A surface Hf atom (bonded to 7 O, and to N of the adsorbate; 1.3 Å below the adsorbate-free surface's top heavy atom) beside intact adsorbed N2H4 on hydroxylated monoclinic HfO2(001), with 7.6 bridging OH per nm² (coverage 0.95 per nm²) was studied in HSE06 ΔSCF on r2SCAN+rVV10 geometries (remark: its lab check passed, but had no case like this; its calibration, in a metal, may not carry over; less sure for a transition metal in a compound), where its BE(Hf 4f7/2) relative to E_vac of the surface prior to adsorption (single-line experimental calibration) equals 21.62 eV.